{"compound": "Zn3Au2Nb", "space_group": "No. 123", "system": "neutral N_i, 24 atoms per supercell", "method": "r²SCAN", "greatest distance moved by any host atom [Å]": 0.152}
{"compound": "NiSrSi2", "space_group": "No. 160", "system": "neutral Si_i, 32 atoms per supercell", "method": "r²SCAN", "greatest distance moved by any host atom [Å]": 0.513}